Calculated properties

Calculations on the Ni_{i}-N_{Si} associate in silicon (Si) (spin magnetic moments of 1 and 0 μB in charge states 0 and -1, respectively) with DD-r2SCAN + one-dimensional multiphonon theory with HSE06 coupling (remark: from an extrapolated curve; other routes probably dominate; such values missed their lab check badly, and real capture can be far faster) yield a direct nonradiative multiphonon electron capture cross section at T = 300 K, initial charge state 0 of 3e-22 cm² and a hole-capture cross section of the -1 charge state at 300 K, direct multiphonon process of 5.4e-17 cm².
Calculations on aluminum at the Σ17 (530) symmetric grain boundary with tilt axis [001] in body-centred cubic molybdenum (replacing Mo, 3.46 solute atoms per nm²) with r²SCAN yield a d_min(Al-Mo) of 2.71 angstrom, a closest Al-Al approach of 3.15 angstrom, a Bader charge of the Al solute of 0.86 e and a grain boundary expansion relative to the clean boundary, measured along the boundary normal of -0.01 angstrom.
With PBEsol ΔSCF on r2SCAN+rVV10 geometries, we obtain for a Zr atom (in C8H26N4Zr; bonded to 4 N, and to 2 O of the surface) of reacted Zr(NMe2)4 (turned into C8H26N4Zr (with H2 from the slab, on O)) on hydroxylated monoclinic HfO2(001), with 7.6 bridging OH per nm² (coverage 0.95 per nm²) (remark: not checked against measurements; other products may be lower; less sure for a transition metal in a compound) a ΔEB(Zr 3d5/2) vs. Zr bonded to 4 N in the free Zr(NMe2)4 molecule of 1.11 eV.
Calculations on initially bare Rh(111), after adsorbing 4.0 Cl per nm² (0.75 nm² cell) with r2SCAN+rVV10 (remark: r2SCAN+rVV10's magnetism here may be an artefact; this method missed its lab check on level shifts) yield a work function of 5.15 eV and a modification-induced work function change, ΔΦ of -0.09 eV.
With PBEsol on HSE06 geometries, we obtain for the La_{Al}-C_{O} associate in α-aluminium oxide [R-3c, No. 167] (charge +1, spin 1/2, about C1 symmetry, nucleus: C with 1 O at 1.45 Å, 3 Al at 1.94 to 2.26 Å and 1 La at 2.38 Å, part of the defect and with the most spin) (remark: this charge is never the stable one) an isotropic ¹³C hyperfine coupling constant of 42.5 MHz, an axial component b of the carbon-13 hyperfine tensor (A∥ = a + 2b) of 56.3 MHz and a Voronoi atomic spin population ρ of 0.542 electrons.
Calculations on a 6-layer stack of BN in Ab Ca Bc Ca Ab Bc stacking (registry given bottom first, anions in caps) with rev-vdW-DF2 with spin-orbit coupling (remark: not checked against measurements) yield a calculated band gap Eg of 4.07 eV.
With HSE06 on r2SCAN geometries, we obtain for an In atom (bonded to 5 O; 3.63 Å from the defect) at an O vacancy holding two H (charge 0; as two H on metals; the missing O was bonded to 1 In and 2 Zn; nearest metals Zn at 1.9 Å, In at 2.1 Å, Zn at 2.1 Å, Zn at 2.8 Å and Zn at 3.0 Å) in a-InGaZnO (In:Ga:Zn = 5:1:6) (remark: such values missed their lab check, which had only other elements; a learned potential made the glass; includes a lasting rearrangement of the glass) a ¹¹⁵In quadrupole coupling C_Q (eQV_zz/h) of 300 MHz.
With rev-vdW-DF2, we obtain for the reaction CH2C(CH)NH* → CH2C(CH)N* + H* on Al/Cu-terminated θ-CuAl2(101) a N-H bond length in the transition state (breaking bond) of 1.49 angstrom, a magnitude of the imaginary frequency at the transition state in the rigid-slab approximation of 1263 1/cm, a net Bader charge of the adsorbate at the transition state of -2.88 e and a change in forward activation energy on including zero-point energy of -0.21 eV.
Calculations on a W_{Ge} center in rutile germanium oxide [P42/mnm, No. 136] (charge +1, spin 1/2, about D2h symmetry) with PBEsol on HSE06 geometries yield a N↑ − N↓ summed over all Ge atoms of 0.09 electrons, a N↑ − N↓ summed over all O atoms of 0.22 electrons and a N↑ − N↓ summed over all W atoms of 0.69 electrons.
Calculations on an O atom (bonded to 3 In and 1 Zn; 3.76 Å from the defect) at an O vacancy (charge 0; the missing O was bonded to 2 In and 2 Zn; nearest metals In at 1.7 Å, In at 2.0 Å, Zn at 2.1 Å, Zn at 2.5 Å and In at 3.6 Å) in amorphous In-Zn oxide (In:Zn = 1:1) with HSE06 on r2SCAN geometries (remark: such values missed their lab check; a learned potential made the glass) yield a ¹⁷O NMR quadrupolar coupling parameter C_Q of -2.02 MHz.
With r²SCAN, we obtain for the H_{i}-Ga_{Sn} associate in rutile stannic oxide [P42/mnm, No. 136] (charge 0, Cs symmetry, local vibrational mode: the highest of 4, mainly a stretch of O-H) a mode kinetic energy fraction on the defect H of 0.94, a mode kinetic energy fraction on O at 0.98 Å from the defect's H of 0.06 and a vibration angle of the defect's H atom with respect to the c-axis of 90 deg.
Calculations on Hf-for-Ru substitution in amorphous Ru72B28 (averaged over sites) with RPBE on r2SCAN geometries (remark: not checked against measurements; a learned potential made the glass; only 1 site gave a value; sites were chosen for an easy hop of the host's atom) yield a vacancy-mediated migration barrier into an adjacent Ru vacancy of 0.41 eV.
With r²SCAN, we obtain for a Ga atom (with a share of the trapped electrons; neighbours O at 1.88, 1.95 and 1.97 Å; nearest metal In at 2.91 Å; 1.35 Å from the defect) at an O vacancy with one H 2.6 Å away (charge -1; as H on metal; the missing O was bonded to 1 In and 2 Ga; the metals nearest to the vacant site are Ga at 1.4 Å, In at 1.9 Å, Ga at 2.1 Å, Zn at 3.1 Å and Ga at 3.4 Å) in a-InGaZnO (In:Ga:Zn = 1:4:1) (remark: a learned potential made the glass; metals trap two of the electrons, and in HSE06 such forms are almost never as stable as charge +1) a change in atomic-sphere s occupancy Δns (same atom, with the defect minus without) of 0.14.
With optB88-vdW//rev-vdW-DF2, we obtain for the reaction AlH3(N(CH3)3)* → AlH2(N(CH3)3)* + H* on Al-terminated γ-TiAl(110) precovered with 7.3 Br per nm² (1.37 nm² cell) (remark: the same calculation in rev-vdW-DF2 missed its lab check on clean surfaces' barriers; the surface itself rearranges; the layer rearranges into a lower form than its reference; an adsorbed state may be short-lived; it may split as it lands; the layer has a lower arrangement that the search missed; counts from the reactant's rearranged layer; the top may be too high, as its layer is in a higher form than the reactant's; may include a further rebuilding of the surface) an energy barrier for the surface reaction from the adsorbed initial state of 0.35 eV.
Calculations on a surface Ir atom (bonded to 9 Ir, and to Cl of the adsorbate; level with the adsorbate-free surface's top heavy atom; one of 5 alike) beside the adsorbed product of the step WCl5 → WCl4* + Cl* on clean Ir(111) (surface coverage 0.98 nm⁻²) with RPBE ΔSCF on r2SCAN+rVV10 geometries (remark: its lab check passed, but had no case like this; the product may have lower forms) yield an Ir 4f7/2 binding energy (referenced to the Fermi level, calibrated to one measured line) of 60.53 eV and an Ir 4f7/2 binding energy shift relative to the substrate peak of -0.28 eV.
With ωB97M-V//ωB97X-D3(BJ), we obtain for gaseous Re(N(CH3)2)F5 a multiplicity of the electronic ground state of 2.
Calculations on vacancy-mediated Na diffusion in nickel disilicide (NiSi2) [Fm-3m, No. 225] (occupying the Si lattice site, associated with a missing Si atom) with PBEsol on r2SCAN geometries (remark: the same calculation in r2SCAN missed its lab check) yield an activation energy of diffusion at a fixed vacancy concentration of 1.31 eV.
Calculations on an O atom (of a hydroxyl; neighbours In at 2.10 Å (which has 6 O), In at 2.20 Å (5 O), In at 2.32 Å (6 O); H at 0.973 Å; 0.97 Å from the defect) at interstitial H (charge +1; as a hydroxyl; nearest metals Zn at 2.3 Å, In at 2.5 Å, In at 2.5 Å, In at 2.7 Å and In at 2.8 Å) in amorphous In-Zn-O with In:Zn = 1:3 with r2SCAN ΔSCF (remark: a learned potential made the glass; without the cell's charged background, about 0.2 eV higher per unit of positive charge) yield an O 1s XPS binding energy shift vs. the mean over O atoms in the defect-free film of 1.84 eV.
Calculations on the reaction AlH2(N(CH3)3)* → AlH2* + N(CH3)3* on Al-terminated NiAl(100) with harmonic transition-state theory on rev-vdW-DF2 (remark: this method missed its lab check on barriers; only an estimate, as no saddle converged) yield a log10 kf(200 °C) in s⁻¹ of 4.5, a log10 kf(300 °C) in s⁻¹ of 6.0, a log10 kf(400 °C) in s⁻¹ of 7.1 and a log10 of the backward rate constant in site⁻¹ s⁻¹ at 300 °C and unit coverages of 5.9.
With HSE06 on r2SCAN geometries, we obtain for an H on metal at an O vacancy holding one H (charge +1) in amorphous Ga-Zn-O with Ga:Zn = 5:1 (remark: such values missed their lab check, which had only other elements; a learned potential made the glass; some sites include a lasting rearrangement of the glass) a ²H quadrupole coupling constant magnitude C_Q averaged over the 3 sites where the ²H bonds to 1 Ga and 1 Zn of 0.082 MHz.
Calculations on gaseous GeH2(NH2) (name: amidodihydridogermanium) with G0W0@ωB97X-D3(BJ)//ωB97X-D3(BJ) (remark: not checked against measurements) yield a negative of the energy of occupied level 7 relative to vacuum, counted from the highest, degenerate levels grouped of 13.4 eV, a negative of the energy of occupied level 8 relative to vacuum, counted from the highest, degenerate levels grouped of 16.8 eV, a negative of the energy of occupied level 9 relative to vacuum, counted from the highest, degenerate levels grouped of 17.7 eV, a negative of the energy of occupied level 10 relative to vacuum, counted from the highest, degenerate levels grouped of 18.1 eV and a negative of the energy of occupied level 11 relative to vacuum, counted from the highest, degenerate levels grouped of 26.7 eV.
With r²SCAN, we obtain for F migration by the vacancy mechanism in rhombohedral LaAlO3 [R-3c] (path: the lowest for long-range travel, on O's site, paired with a vacancy of O, charge +3) (remark: rough, as the host's stress is far from linear; the pair may not be bound; a rival form or path lies close; an unconfirmed saddle; not checked against measurements) a migration volume (positive if pressure raises the barrier) of 4.9 Å^3, a ∂Em/∂ε_biax in the (001) plane, tensile strain positive of -84 meV/%, a lower limit over orientations of the slope of hopping barrier versus tensile strain, uniaxial loading along [100] of -43 meV/% and a largest (most positive) strain coefficient of the migration energy among orientations, under uniaxial tension along [100] of 11 meV/%.
With B3LYP-D4/C-PCM, we obtain for the first transition state in the aqueous cleavage of the Si-O bond of Si(OH)3-OSi(CH3)3 (a cluster model of a silylated oxide or low-k film) by F⁻ (3 further explicit waters, etchant at 1 mol/L, associative path; at this point: Si-F forms) a Si–O_LG distance (LG: leaving group) of 1.670 angstrom, an absolute value of the imaginary frequency of 168 1/cm, a Si-F distance (forming bond) of 2.203 angstrom and a forming bond–leaving group bond angle of 176 deg.
With rev-vdW-DF2, we obtain for SiH3SiHSiH3 adsorbed at 5.7 Cl nm⁻² precoverage on the Ni-terminated δ-Ni2Si(100) surface (axes b<a<c) (1.05 nm² of surface per periodic cell) (remark: this method missed its lab check on clean surfaces; a bond is so stretched that an adsorbate may be little more than its pieces; an adsorbed state may be short-lived) a ΔE_ads relative to the clean surface (positive = weaker adsorption) of 2.30 eV.
Calculations on the gas-phase ion-pair formation e⁻ + Rh(NMe2) → Rh⁻ + NMe2⁺ (rearranged) + e⁻ with B2GP-PLYP-D3(BJ)//ωB97X-D3(BJ) (remark: not checked against measurements; an atom's spin-orbit lowering may be too small) yield a reaction threshold energy from thermochemistry at 0 K of 6.96 eV.
Calculations on Cd on Mo's site in 2H-MoSe2 [P63/mmc] (with the pure elements as reservoirs) with HSE06 (remark: a hybrid suits this metal reservoir poorly; not checked against measurements) yield a formation energy with the Fermi level at midgap of 4.80 eV, a most stable charge state with the Fermi level at midgap of -1 e, a formation energy at the VBM for charge state 0 of 5.29 eV, a formation energy at the VBM for charge state -1 of 5.50 eV and a formation energy at the VBM for charge state -2 of 6.64 eV.
Calculations on an O atom (bonded to 1 In, 1 Ga and 1 Zn; 2.53 Å from the defect) at interstitial H (charge -1; as a hydroxyl; nearest metals Ga at 2.3 Å, Ga at 2.3 Å, Zn at 2.8 Å, Zn at 3.0 Å and In at 3.0 Å) in a-InGaZnO (In:Ga:Zn = 1:2:1) with r²SCAN (remark: not checked against measurements; a learned potential made the glass; metals trap two of the electrons, and in HSE06 such forms are almost never as stable as charge +1; includes a lasting rearrangement of the glass; without the cell's charged background, about 0.2 eV higher per unit of positive charge; with the core hole its sign may differ) yield an O 1s binding energy shift without final-state effects, relative to the O average in the defect-free film of -0.18 eV and a defect-induced initial-state shift in the O 1s binding energy of the same atom of 0.02 eV.
With r²SCAN, we obtain for F migration by the interstitial mechanism in Ta4N5 [I4/m] (on the way F takes a site of N and pushes that atom out, at the highest saddle for diffusion along [001], F next to 2 Ta and 2 N) a QTAIM atomic charge q(F) of -0.72 e and a volume of the F atom's Bader basin of 8.3 Å^3.
Calculations on a free-standing (010) film of 6 cation layers cut from polar orthorhombic (Pca21) Hf0.5Zr0.5O2 (polar axis c, Hf and Zr in alternate planes, with 1 H2O taken up on each face per 27 Å² cell) with r2SCAN on r2SCAN+rVV10 geometries (remark: the same calculation in r2SCAN+rVV10 missed its lab check; the bare film is only metastable) yield a total-energy change on adsorption per H2O added to the pristine slab (negative if stabilizing) of -1.897 eV.
Calculations on vacancy-mediated Sn diffusion in trinickel silicide (Ni3Si) [Pm-3m, No. 221] (Sn on an Ni site next to an Ni vacancy, the lowest-energy complex having Sn shifted to Si's site, μ limits set by elemental references or spontaneous vacancies, other phases excluded) with r²SCAN (remark: this method missed its lab check; an upper bound; diffusion in real samples may be far faster) yield a Q with thermal equilibrium vacancies (Ni-rich limit) of 2.29 eV and a Q with thermal equilibrium vacancies (Si-rich limit) of 1.71 eV.
Calculations on the HF/α-MoO3(010) adsorption system (7.0 molecules nm⁻², initially clean surface) (simulation cell with a 1.29 nm² cross-section parallel to the surface) with r2SCAN+rVV10 (remark: a rebuilt layer, which a real surface needn't reach; the slab may be too thin) yield a mean Bader charge of surface O bonded to 1 added H, after modification of -1.18 e, an average initial length of the O–Mo back bonds left unbroken by the modification, for surface O atoms that bond to 1 added H of 1.939 angstrom and an average backbond length to Mo after the modification for surface O bound to 1 of the added H (intact backbonds only) of 1.954 angstrom.
With r2SCAN+rVV10, we obtain for the band of the O-H stretch of hydrogen-bonded OH bonded to three Mg (3 modes per cell) at the reacting site after the step O-H* + HfCl4 → O-HfCl3* + HCl on hydroxylated MgO(111), with 13.1 bridging OH per nm² (cell covering 0.9 square nanometres) (remark: such values missed their lab check in r2SCAN+rVV10; the product may have lower forms) an intensity-weighted centroid of the harmonic frequencies of 3716 1/cm and a harmonic frequency ω of the deuterated analog (D for H) of 2706 1/cm.